Computed values

HSE06 hybrid DFT gives Ba4Cu4TeSSe4 (P-1, #2) (remark: doubtful: the cell and its end members may not have kept one structure) a Ba2Cu2SSe2–Ba2Cu2TeSe2 mixing energy (C2/m endmembers as reference) of 19.88 meV atom⁻¹.